According to PBE0-D3(BJ), the gas-phase reaction W(CO)5 → W(CO)4 + CO (remark: this method missed its lab check) has a bond dissociation enthalpy at 298 K of 195.9 kJ/mol and a reaction entropy at 298 K and 1 bar of 157 J/(mol K).
According to transition-state theory on ωB97M-V//r2SCAN+rVV10, bis(ethylcyclopentadienyl)ruthenium adsorbed on OH-terminated 4H-SiC(0001) (one OH per surface Si atom) (cell footprint 0.98 nm²) (remark: not checked against measurements; on the hexagonally stacked one of this polytype's two terraces) has a Arrhenius activation energy of molecular desorption (250 °C) of 0.78 eV, a log10 of the rate constant of molecular desorption in s⁻¹ (150 °C) of 8.2, a log10 of the rate constant of molecular desorption in s⁻¹ (250 °C) of 10.0, a log10 of the rate constant of molecular desorption in s⁻¹ (350 °C) of 11.2 and a log10 of the rate constant of molecular desorption in s⁻¹ (450 °C) of 12.0.